First-principles data

Within HSE06, TiCoPt<sub>2</sub>Al<sub>2</sub> in Pm, monoclinic is found to have a DOS within ~0.4 eV of E<sub>F</sub> of 0.478 states/eV per atom.
Cl substituting for Te (Cl<sub>Te</sub>) in ZnTe in F-43m, cubic (6.25% Cl doping) was studied in r²SCAN, where its lattice parameter a equals 6.111 Å, its ⟨d⟩ from the doped site to its 4 NNs equals 2.650 Å and its change in cell volume per atom equals -0.123 %.
Hf<sub>2</sub>AlSi<sub>2</sub>(100) in Immm, orthorhombic (5.7-Å-thick slab) was studied in LDA, where its work function Φ equals 4.55 eV.
Within r2SCAN+SOC, SrLa<sub>2</sub>S<sub>2</sub>F<sub>4</sub>(100) in I4/mmm, tetragonal (8.0-Å-thick slab) is found to have an ionization energy of 5.10 eV.
A neutral Ca-on-In antisite defect (Ca<sub>In</sub>) in CaInAlS<sub>4</sub> in Cmcm, orthorhombic (28-atom simulation cell) was studied in r²SCAN, where its mean outward NN displacement Δr around the defect equals 0.138 Å and its largest host-atom relaxation distance equals 0.799 Å.
Mg<sub>2</sub>Al<sub>3</sub>GaTe<sub>8</sub> in C2, monoclinic was studied in MACE-MPA-0+D3(BJ) (machine-learned potential), where its polycrystalline shear modulus in the Voigt-Reuss-Hill approximation equals 15.68 GPa, its polycrystalline Young's modulus (Hill) equals 41.03 GPa, its maximum phonon frequency at Γ (simulation cell) equals 325.1 cm-1, its mixing energy relative to MgGa<sub>2</sub>Te<sub>4</sub> and MgAl<sub>2</sub>Te<sub>4</sub> in the I-4 structure equals 0.400 meV per atom, its Poisson's ratio (Voigt–Reuss–Hill average) equals 0.308 and its longitudinal sound speed in the polycrystalline material equals 3.534 km/s.
An isolated sheet of Sr<sub>2</sub>SeBr<sub>2</sub> in R-3m, rhombohedral (layer count 1) was studied in HLE17, where its conduction band minimum below the vacuum level equals 3.78 eV.
Zr<sub>4</sub>NiBi<sub>2</sub>(101) in I4/mcm, tetragonal (11.5-Å-thick slab) was studied in r²SCAN, where its mean nearest-neighbour (NN) spacing equals 2.729 Å, its z<sub>max</sub> − z<sub>min</sub> of the slab's atomic positions equals 10.52 Å and its shortest nearest-neighbor distance equals 2.472 Å.
Within HISS+SOC, HgZn<sub>2</sub>S<sub>2</sub>Se(11-20) in P3m1, trigonal (7.9-Å-thick slab) is found to have a theoretical direct gap E<sub>g</sub>,dir of 2.826 eV.
As substituting for P (As<sub>P</sub>) (site 4 of 4) in Zr<sub>7</sub>P<sub>4</sub> in P-1, triclinic (1-in-16 replacement) was studied in GGA-PBEsol, where its ΔE<sub>sub</sub> equals 0.55 eV.
Within LDA, the neutral N vacancy (V<sub>N</sub>) (next to 3 Al and 2 Sc) in ScAl<sub>2</sub>N<sub>3</sub> in P-6m2, hexagonal (supercell size: 48 atoms, reference: pure elements) (remark: doubtful) is found to have an energy of formation of 5.04 eV.
The neutral Si vacancy (V<sub>Si</sub>) in Nb<sub>4</sub>ZnSi in P4/mcc, tetragonal (supercell size: 24 atoms, reference: pure elements) was studied in GGA-PBEsol, where its energy of formation equals 3.81 eV.